## HgZn4S3Se2 (Cm), +1% biaxial strain in the (0001) plane
PBEsol results
remark: doubtful: the gap is so narrow that the bands may be inverted
orientationally averaged effective hole mass (harmonic average): 0.177 m₀

## monoclinic O8 Ti3 Zr1 (#3), uniaxial strain ε = +1.6% along [001]
PBEsol results
orientationally averaged effective hole mass (harmonic average): 2.127 m₀
energy relative to the unstrained structure: 2.024 meV atom⁻¹
stress along the uniaxial loading direction (positive for tension): 3.835 GPa

## tetragonal Pb1 Te2 Zn1 (#115)
SCAN results
orientationally averaged effective hole mass (harmonic average): 0.395 m₀

## monoclinic Mg4 O7 Zn3 (#8), uniaxial strain ε = +1.5% along [001]
PBEsol results
remark: doubtful
orientationally averaged effective hole mass (harmonic average): 1.415 m₀

## monoclinic Cu1 La1 S2 (#14), uniaxial strain ε = -2% along [010]
PBE results
orientationally averaged effective hole mass (harmonic average): 0.517 m₀
energy relative to the unstrained structure: 2.691 meV atom⁻¹
stress along the uniaxial loading direction (positive for tension): -2.083 GPa

## S3 Se3 Sn2 Zr1, 2D sheet
PBEsol results
orientationally averaged effective hole mass (harmonic average): 0.198 m₀

## monoclinic Ge1 N2 O1 Si1 (#4), (100) plane strained biaxially by +2%
PBE results
remark: doubtful
orientationally averaged effective hole mass (harmonic average): 5.008 m₀

## monoclinic In1 N12 Sc2 Y9 (#12)
RPBE results
orientationally averaged effective hole mass (harmonic average): 0.436 m₀